formula  case  functional  remark  result
amorphous HfO2 with 6.7 OH/nm²  band of the O-H stretch of OH bonded to Hf (one mode per cell), cell covering 1.2 square nanometres  PBEsol  one small patch, and a learned potential made the glass  avg. bond length (stretching bonds) 0.969 Å
β-Si3N4(0001) with 6.0 NH2/nm² and 6.0 NH/nm²  band of the Si-N stretch of NH2 bonded to Si (mixed with the motion of the slab's own bonds; 2 modes per cell) at the reacting site before the step N-H* + SiMe2(NMe2)2 → N-SiMe2(NMe2)* + HNMe2, cell covering 1.5 square nanometres  rev-vdW-DF2  -  avg. bond length (stretching bonds) 1.741 Å
hydroxyl-terminated bixbyite In2O3(111) with 3.4 bridging OH groups per square nanometer  band of the O-H stretch of OH bonded to three In (one mode per cell) at the reacting site after the step O-H* + MoO2Cl2 → O-MoO2Cl* + HCl, cell covering 1.8 square nanometres  r2SCAN+rVV10  the product may have lower forms  avg. bond length (stretching bonds) 0.963 Å; bond-projected interatomic force constant in Cartesian coordinates 49.6 eV/Å²
α-cristobalite SiO2(101) with 4.9 NH2 per nm²  band of the antisymmetric Si-N stretch of NH bonded to two Si (one mode per cell) at the reacting site after the step N-H* + SiMe3(NMe2) → N-SiMe3* + HNMe2, 1.6 nm² cell  PBEsol  one of several forms of this termination; the product may have lower forms  avg. bond length (stretching bonds) 1.724 Å
clean 2×1-reconstructed Si(001) surface  band of the antisymmetric P-H stretch of PH2 bonded to Ge (one mode per cell) at the reacting site after the step PH3(g) → PH2* + H* (at the two atoms of one dimer (bare Ge and bare Ge)), cell covering 2.4 square nanometres  PBEsol  the product may have lower forms  avg. bond length (stretching bonds) 1.439 Å
AlN(10-10), with one OH on each top Al and one H on each top N  band of the N-H stretch of weakly hydrogen-bonded NH bonded to three Al (6 modes per cell), 0.9 nm² cell  rev-vdW-DF2  -  avg. bond length (stretching bonds) 1.039 Å
otherwise H-saturated Ge(110) surface  band of the Ge-H stretch of GeH bonded to three Ge (2 modes per cell) at the reacting site before the step H2S(g) → SH* + H* (at two bonded surface atoms (bare Ge and bare Ge)), cell covering 1.4 square nanometres  PBEsol  -  avg. bond length (stretching bonds) 1.555 Å
W(110), with half a layer of O in threefold hollows (2×1)  band of the symmetric W-O stretch of O bonded to three W (8 modes per cell), cell covering 1.1 square nanometres  rev-vdW-DF2  -  avg. bond length (stretching bonds) 2.063 Å
hydroxylated alpha-Al2O3 (0001) carrying 15.3 × 10¹⁴ bridging OH/cm²  band of the O-Si stretch of SiH3 bonded to O (mixed with the antisymmetric deformation of SiH3 bonded to O; skeletal bend at Al bonded to six O; one mode per cell) at the reacting site after the step O-H* + SiH3(NSi2H6) → O-SiH3* + disilazane, cell covering 1.4 square nanometres  rev-vdW-DF2  the product may have lower forms  avg. bond length (stretching bonds) 1.642 Å